Simulation summary

Calculations on the gas-phase ion-pair formation e⁻ + SF5Br → SF4Br⁺ (as loosely held pieces) + F⁻ + e⁻ with CCSD(T)//ωB97X-D3(BJ) (remark: not checked against measurements) yield a thermochemical threshold energy at 0 K of 9.44 eV.
With PBE0-D3(BJ)//ωB97X-D3(BJ), we obtain for the gas-phase dissociative electron attachment e⁻ + SbMe2(NHtBu) → SbMe(NHtBu)⁻ + CH3 (remark: not checked against measurements) a thermochemical threshold energy at 0 K of 1.52 eV.
Calculations on the gas-phase dissociative ionization e⁻ + PPhCl2 → PCl2⁺ + Ph + 2 e⁻ with CCSD(T)//ωB97X-D3(BJ) (remark: not checked against measurements) yield a thermochemical threshold energy at 0 K of 12.05 eV.
Calculations on the gas-phase ion-pair formation e⁻ + WO2(OMe)2 → WO2(OMe)⁻ + OCH3⁺ (rearranged) + e⁻ with CCSD(T)//ωB97X-D3(BJ) (remark: not checked against measurements) yield a thermochemical threshold energy at 0 K of 9.68 eV.
With r2SCAN-D4//ωB97X-D3(BJ), we obtain for the gas-phase dissociative ionization e⁻ + NbCl5(OMe2) → NbCl4(OMe2)⁺ + Cl + 2 e⁻ (remark: not checked against measurements) a thermochemical threshold energy at 0 K of 10.19 eV.
With B2GP-PLYP-D3(BJ)//ωB97X-D3(BJ), we obtain for the gas-phase dissociative electron attachment e⁻ + GaMe2(hmds) → GaMe2⁻ + hmds (hmds: bis(trimethylsilyl)amido) (remark: not checked against measurements) a thermochemical threshold energy at 0 K of 3.38 eV.
Calculations on the gas-phase dissociative electron attachment e⁻ + Zr(MeCp)(OMe) → Zr(OMe) + MeCp⁻ with CCSD(T)//ωB97X-D3(BJ) (remark: not checked against measurements) yield a thermochemical threshold energy at 0 K of 2.76 eV.
Calculations on the gas-phase dissociative ionization e⁻ + SbCl2(NEt2) → SbCl2 + NEt2⁺ (rearranged) + 2 e⁻ with ωB97M-V//ωB97X-D3(BJ) (remark: not checked against measurements) yield a thermochemical threshold energy at 0 K of 7.45 eV.
Calculations on the gas-phase dissociative ionization e⁻ + P(NEtMe)2(OH) → P(NEtMe)2⁺ + OH + 2 e⁻ with r2SCAN-D4//ωB97X-D3(BJ) (remark: not checked against measurements) yield a thermochemical threshold energy at 0 K of 9.32 eV.
Calculations on the gas-phase dissociative ionization e⁻ + CrO2(OH)(OiPr) → CrO(OH)(OiPr) + O⁺ + 2 e⁻ with PBE0-D3(BJ)//ωB97X-D3(BJ) (remark: not checked against measurements; the double hybrid and the other functionals disagree) yield a thermochemical threshold energy at 0 K of 17.93 eV.
Calculations on the gas-phase dissociative ionization e⁻ + Te(NH2)(NEt2) → Te(NH2)⁺ + NEt2 + 2 e⁻ with r2SCAN-D4//ωB97X-D3(BJ) (remark: not checked against measurements; a ground state's spin is unsure) yield a thermochemical threshold energy at 0 K of 9.65 eV.
Calculations on the gas-phase dissociative ionization e⁻ + VH(NHMe)3 → VH(NHMe)2 + NHMe⁺ (rearranged) + 2 e⁻ with PBE0-D3(BJ)//ωB97X-D3(BJ) (remark: not checked against measurements) yield a thermochemical threshold energy at 0 K of 9.11 eV.
With ωB97M-V//ωB97X-D3(BJ), we obtain for the gas-phase dissociative ionization e⁻ + Ti(MeCp)H3 → Ti(MeCp)H2 + H⁺ + 2 e⁻ (remark: not checked against measurements; unsure, as CCSD(T) disagrees) a thermochemical threshold energy at 0 K of 15.77 eV.
With PBE0-D3(BJ)//ωB97X-D3(BJ), we obtain for the gas-phase dissociative electron attachment e⁻ + Zr(OMe)4(SMe2) → Zr(OMe)3(SMe2)⁻ (as loosely held pieces) + OCH3 (remark: not checked against measurements) a thermochemical threshold energy at 0 K of 4.53 eV.
With B2GP-PLYP-D3(BJ)//ωB97X-D3(BJ), we obtain for the gas-phase ion-pair formation e⁻ + Ti(NMe2)2(OH) → Ti(NMe2)(OH)⁻ + NMe2⁺ (rearranged) + e⁻ (remark: not checked against measurements; spin-contaminated) a thermochemical threshold energy at 0 K of 9.11 eV.
Calculations on the gas-phase ion-pair formation e⁻ + AlCl2(iPr-amd) → AlCl(iPr-amd)⁺ + Cl⁻ + e⁻ (iPr-amd: N,N'-diisopropylacetamidinato) with B2GP-PLYP-D3(BJ)//ωB97X-D3(BJ) (remark: not checked against measurements) yield a thermochemical threshold energy at 0 K of 7.19 eV.